First-principles data

Calculations on FrInO2 in I-42d with PBEsol yield a calculated band gap of 1.67 eV.
Calculations on PdAuNiSn intermetallic in No. 156 (at the lattice parameters of InAuNiSn) with HSE06 yield a calculated band gap of 0.00 eV.
With GW (G₀W₀@HSE06), we obtain for BaSeO4 in I41/amd (on the lattice of SrSeO4) a calculated band gap of 8.05 eV.
Calculations on the gallium vanadium oxide GaVO4 in No. 63 with PBEsol+DMFT yield a calculated band gap of 3.79 eV.
Calculations on Hg2AsI2 in No. 2 with DD-PBE0 yield a calculated band gap of 2.25 eV.
Calculations on InAl3AsSb3 in No. 160 with LDA yield a calculated band gap of 0.22 eV.
Calculations on Ir2PdLi3 intermetallic in No. 65 with HSE06 yield a calculated band gap of 0.00 eV.
Calculations on the strontium palladium phosphide SrPdP in No. 109 (-1% uniaxial strain parallel to [100]) with HSE06 yield a calculated band gap of 0.00 eV.
With TPSSh, we obtain for the scandium indium aluminum nitride ScInAl2N4 in No. 12 (under biaxial strain of +2% in the (001) plane) a calculated band gap of 2.65 eV.
With r²SCAN+rVV10, we obtain for the yttrium gallium aluminum nitride YGa2AlN4 in No. 82 (at the lattice parameters of ScGa2AlN4) a calculated band gap of 2.74 eV.
Calculations on Pb3GeS3Se in R3m (on the lattice of Pb3SnS3Se) with HISS yield a calculated band gap of 1.21 eV.
With revM06, we obtain for ScPtBi in F-43m a calculated band gap of 0.37 eV.
With GLLB-SC, we obtain for SrO2 in Immm a calculated band gap of 4.87 eV.
Calculations on Sr2Mg2SiGe in No. 99 with rSCAN yield a calculated band gap of 0.00 eV.
With PBEsol, we obtain for RbK2P in Fm-3m a calculated band gap of 1.01 eV.
Calculations on the strontium copper oxide Sr2CuO4 in No. 139 with HSE06 yield a calculated band gap of 0.00 eV.